* Cs2HfCl3I3 in R3m, rhombohedral: HSE06@PBE computed Eg^dir 3.858 eV
* intermetallic Pt5Rh3 in I4/mmm, tetragonal, +0.5% biaxial strain in the (001) plane: PBEsol mean atomic volume 14.5 Å³ per atom
* CuGaSSe in Pmm2, orthorhombic, +1% biaxial strain in the (001) plane: PBE lattice constant a 3.896 Å, b 3.952 Å, lattice parameter c 5.514 Å, density 4.778 g/cm^3, average nearest-neighbor distance ⟨dNN⟩ 2.359 Å, shortest S nearest-neighbour distance 2.303 Å
* Ca2NCl in R-3m, rhombohedral, -3% uniaxial strain along [0001], other dimensions held: PBEsol total (electronic + ionic) dielectric constant 12.8
* BiSbTe3, sheet, +1.5% biaxial strain in its plane: PBEsol average electron effective mass 0.09 m_e
* manganese zinc oxide (MnZnO2) in Pmc2_1, orthorhombic, -2% biaxial strain in the (001) plane: optB88-vdW maximum site-projected spin moment 4.510 μ_B, E(ε) − E(0) 4.833 meV atom⁻¹, average of the two in-plane principal stresses (tension taken as positive) -3.101 GPa
* ZnSCl in P2_1/m, monoclinic: PBE+D3(BJ) average Zn-site bond length (2 nearest neighbors) 2.373 Å
* SnHf3O8 in P3m1, -3% biaxial strain in the (10-10) plane: PBE computed Eg^dir 4.006 eV